| Crystal | System | Method | Remark | Transition-state energy (relative to the separated reactants) [eV] | Activation barrier (from the adsorbed state) [eV] | Shift of the transition-state energy by the inhibitor (inhibited less uninhibited surface, each at its best site) [eV] | Reaction energy (from the separated reactants to the adsorbed products) [eV] | Reaction energy (from the separated reactants to the separated products) [eV] |
|---|---|---|---|---|---|---|---|---|
| amorphous SiO2 with 4.1 OH per nm² | reaction O-H* + Hf(MeCp)2Me2 → O-Hf(MeCp)2Me* + CH4 (Hf(MeCp)2Me2 = dimethylbis(methylcyclopentadienyl)hafnium) at a full inhibitor layer of bis(dimethylamino)dimethylsilane (bound by SiMe2(NMe2)2 + H* → SiC4H12N* + C2H7N; 2.1 per nm²), 1.45 nm² cell | HSE06-D3(BJ)//r2SCAN+rVV10 | not checked against measurements; one patch of a glass that a learned potential made; the slab has a lower form | 0.81 | 1.77 | 1.39 | -0.84 | -0.98 |